compound, space group, case, functional, remark, result
In₃Ga₃N₅As, Cm, "substitutional S impurity at the N site (site 4 of 5), 1-in-15 replacement", r2SCAN+D4, -, density of states within about 0.4 eV of the Fermi energy 0.083 states/eV per atom
CoPt₃, Pm3̄m, "substitutional Rh impurity at the Co site, 1-in-8 replacement", DFT-r2SCAN, doubtful, density of states within about 0.4 eV of the Fermi energy 0.867 states/eV per atom; spin polarization around the Fermi energy -14.43 %; net μ_spin per cell 19.82 μB; maximum local spin moment 2.304 μB